First-principles data

compound  space group  functional  remark  ratio of bulk modulus to shear modulus  longitudinal acoustic velocity [km/s]  vt [km/s]  Debye sound velocity vD [km/s]  Debye temperature θD [K]  amorphous limit of the lattice thermal conductivity [W/mK]
monoclinic MnFeO4 (manganese iron oxide)  P2/c  r2SCAN+U  metallic, and in good metals electrons carry most of the heat  2.16  8.06  4.31  4.82  677  2.1
Ba2CoAuN  P4/mmm  r2SCAN  metallic, and in good metals electrons carry most of the heat  2.08  3.62  1.96  2.19  226  0.51
orthorhombic InO2H  Pnnm  r2SCAN  -  2.35  6.63  3.45  3.86  538  1.6
orthorhombic MgScHf2N4 (magnesium scandium hafnium nitride)  Imma  r2SCAN  metallic, and in good metals electrons carry most of the heat  1.31  7.13  4.39  4.84  642  1.8
tetragonal Ba3Ir2O7 (barium iridium oxide)  I4/mmm  r2SCAN  metallic, and in good metals electrons carry most of the heat  2.29  5.05  2.66  2.97  363  0.97
orthorhombic Ho3GaO6 (holmium gallium oxide)  Cmc21  r2SCAN  -  2.22  5.50  2.92  3.26  413  1.1
Sc2AlGeC  P4/mmm  r2SCAN  metallic, and in good metals electrons carry most of the heat  1.67  7.09  4.09  4.54  537  1.3
tetragonal SrSe2 (strontium selenide)  I4/mcm  r2SCAN+rVV10  -  1.67  4.14  2.39  2.65  262  0.55
trigonal SrPdSbO6  P312  r2SCAN  metallic, and in good metals electrons carry most of the heat  2.74  5.30  2.63  2.95  362  1.0
orthorhombic NbFeAl intermetallic  Imma  r2SCAN  metallic, and in good metals electrons carry most of the heat  1.50  6.77  4.02  4.45  543  1.4
orthorhombic Ba2SrZn2 intermetallic  Cmmm  r2SCAN  metallic, and in good metals electrons carry most of the heat  1.93  2.27  1.25  1.40  120  0.22
orthorhombic ScSe3 (scandium selenide)  Cmcm  r2SCAN+rVV10  metallic, and in good metals electrons carry most of the heat  1.92  4.28  2.37  2.64  285  0.66